DFT results

Task: estimate the r2SCAN on HSE06 geometries result for a C–C defect pair (CO–CO) in alpha-quartz SiO2 in P3_221 (charge +1, spin 1/2, about C1 symmetry, nucleus: O with 2 Si at 1.57 to 1.64 Å, 2.98 Å from the atom with the most spin) (remark: this charge is never the stable one).
Answer: ¹⁷O quadrupole coupling constant -4.95 MHz and ∫(ρ↑ − ρ↓) dV over the atom's Voronoi cell 0.035 electrons